Compound, Symmetry, System, Functional, Result
TiV2N3, I4/mmm, on the lattice of TiNb2N3, PBEsol, density of states within about 0.2 eV of the Fermi level 0.829 states/eV per atom
Zn2Al5, C2/m, -3% biaxial strain in the (001) plane, r2SCAN, "density of states within about 0.2 eV of the Fermi level 0.346 states/eV per atom; mean in-plane stress, positive in tension -2.419 GPa"